Simulation summary

r²SCAN predicts that IrCu$_{5}$ in C2/m, monoclinic has an elastic modulus c$_{11}$ of 222 GPa, an elastic modulus c$_{12}$ of 177 GPa, an elastic modulus c$_{13}$ of 150 GPa, an elastic modulus c$_{22}$ of 284 GPa, an elastic modulus c$_{23}$ of 118 GPa and an elastic modulus c$_{33}$ of 306 GPa.
r²SCAN+rVV10 gives Y$_{3}$InS in Cmcm, orthorhombic a D(E$_{F}$) of 0.52 per eV per atom.
r²SCAN gives Sc$_{4}$In$_{3}$Ga in P4/mmm, tetragonal a Ga 4s PDOS per atom integrated over occupied states of 1.2, a centre of gravity of the occupied Ga 4s states with respect to the Fermi energy of -6.60 eV, a Ga 4p PDOS per atom integrated over occupied states of 2.5 and a centre of gravity of the occupied Ga 4p states with respect to the Fermi energy of -2.51 eV.
HSE06 predicts that Sr$_{2}$Cu$_{2}$CmRuO$_{9}$ in P3m1, trigonal has a calculated E$_{g}$ of 1.23 eV.